Calculations on Li5 N2 Ni1 in P6/mmm, no. 191 (double counting: fixed, bands: pbesol, kelvin: 600) with PBEsol+DMFT at 600 K with a fixed double counting, paramagnetic yield a PM-state E_gap (DMFT) of 1.0 eV, a largest long-time local moment (z component, paramagnetic DMFT) of 0.89 μ_B and a maximum root-mean-square z component of the instantaneous local moment in DMFT of 1.13 μ_B.
With r2SCAN, we obtain for Fe6 H1 in C2/m, no. 12 a largest atom-resolved magnetic moment of 2.82 μ_B, a μ_0M_s of 2.53 T, an abs(P(EF)) of 57 % and a lowest energy among non-FM spin configurations, referenced to FM of 15 meV per magnetic atom.
Calculations on RhSiSb in R-3m with r2SCAN+rVV10 yield a volume of 18.5 Å³ per atom.
Calculations on Rh2 Se3 in Pbcn, no. 60 (spin-unpolarized) with r2SCAN+rVV10 yield a formation energy from the elements of -0.52 eV/atom.
With r2SCAN, we obtain for Cl7 Tl1 Yb1 Zn1 in P1̄, no. 2 a theoretical minimum direct energy gap of 0.53 eV.
Calculations on Ca1 K3 Te7 Y3 in P3m1, no. 156 with r2SCAN yield a formation energy from the elements of -1.67 eV/atom.
With r2SCAN+DMFT at 600 K with a fixed double counting, paramagnetic, we obtain for Mo6 Ni1 Te6 in C2/m, no. 12 (double counting: fixed, bands: r2scan, kelvin: 600) a largest long-time local moment (z component, paramagnetic DMFT) of 0.72 μ_B.
With r2SCAN, we obtain for BaB8 in Im-3m a net spin moment of 0.00 μB/atom.
With r2SCAN+rVV10, we obtain for Nb2 O5 Zr1 in R3̄, no. 148 a volume of 13.5 Å³ per atom.
Calculations on silicon disulfide in P4₂/nmc, no. 137 with HSE06 yield a theoretical band-gap energy of 2.65 eV.
With r2SCAN, we obtain for F2 Na1 O2 Ru1 in P4̄2₁m, no. 113 a bulk modulus B0 of 91 GPa.
With r2SCAN+rVV10, we obtain for Ag1 As1 Mg1 in Pnma, no. 62 a density of 5.94 g/cm^3, a cohesive energy of 3.00 eV/atom and a DOS(EF) of 0.003 per eV per atom.